Simulation summary

Within r2SCAN+U+rVV10, BaTiF6 (Fm-3m) is found to have an energy of formation of -3.85 eV/atom.
Within r2SCAN+U, hexagonal Ba3Fe2TeO9 (P6_3/mmc) (temperature: 300) (remark: without scattering by spins) is found to have a lattice thermal conductivity in its best direction at 300 K by the Boltzmann equation in r2SCAN+U of 3.52 W/(m K), a mean lattice thermal conductivity with one isotope of each element at 300 K by the Boltzmann equation in r2SCAN+U of 3.54 W/(m K), a lattice thermal conductivity along a at 300 K by the Boltzmann equation in r2SCAN+U of 3.52 W/(m K), a lattice thermal conductivity along b at 300 K by the Boltzmann equation in r2SCAN+U of 3.52 W/(m K) and a lattice thermal conductivity along c at 300 K by the Boltzmann equation in r2SCAN+U of 3.46 W/(m K).
monoclinic Hf4CuSi4(001) (C2/m) was studied in r2SCAN, where its work function equals 4.14 eV.
NaMnGe2O6 (C2/c) was studied in r2SCAN, where its density equals 4.57 g/cm³, its energy above competing phases equals 6 meV/atom and its cohesive energy equals 4.85 eV/atom.
Li2Ni5O9 (P1) was studied in r2SCAN, where its energy of formation equals -1.28 eV/atom.
Within r2SCAN, the (0001) surface of PbSb2O6 (P-31m) is found to have a surface energy of 0.42 J/m2.
hexagonal Mn5Ga3(10-10) (P6_3/mcm) was studied in r2SCAN, where its work function equals 4.25 eV.
Sc3Hf2N4 (C2/m) was studied in r2SCAN, where its energy of formation equals -1.90 eV/atom.
monoclinic Na2GeS3 (P2_1/c) was studied in HSE06, where its calculated band gap equals 3.65 eV.
La4Cu3Bi8 (P-42m) was studied in r2SCAN, where its width of the hyperbolic range of photon energy equals 0.00 eV, its chroma C* equals 3, its lightness L* equals 73, its redness a* equals 0.00, its yellowness b* equals -3 and its least plasma energy over polarisations equals 1.82 eV.
Within r2SCAN, trigonal Ba6Ti7Ta9O42 (P3) is found to have an energy of formation of -3.31 eV/atom.
Within r2SCAN, Sc2SeS (R-3m) is found to have a density of 4.39 g/cm³, an energy above competing phases of 41 meV/atom, a cohesive energy of 5.36 eV/atom and a states at Fermi level of 0.48 per eV per atom.
rhombohedral Sc8ZrN6(01-18) (R-3) was studied in r2SCAN, where its work function equals 3.35 eV.
monoclinic ZnBe2Te3 (Cc) was studied in r2SCAN+rVV10, where its lattice thermal conductivity in its best direction at 300 K by the Boltzmann equation in r2SCAN equals 19.53 W/(m K) and its rise in the lattice thermal conductivity in r2SCAN with dispersion forces at 300 K with one isotope of each element equals 7.9 %.
Within r2SCAN+rVV10, orthorhombic Sr2Al6O11 (Pnnm) is found to have a net moment of 0.00 μB/atom.
Within r2SCANh, tetragonal Ag2CdO4 (I4_1/amd) is found to have a volume of 14.3 Å³/atom.